Simulation summary

| Crystal | Theory | Remark | dTS(ad–Cu), shortest, lowest-barrier hop [Å] | Saddle-point height over the outermost atom of the clean surface, lowest-energy hopping path [Å] | Bader charge in the transition state (TS) of the easiest hop [e] | Absolute Hirshfeld spin moment of the adatom at the saddle point of the easiest hop [Bohr magnetons] |
|---|---|---|---|---|---|---|
| one Cu adatom on Cu(111) with substitutional Ag at x = 0.25 in the first atomic layer | r2SCAN+rVV10 | the added element's arrangement is assumed | 2.21 | 1.56 | 0.09 | 0.00 |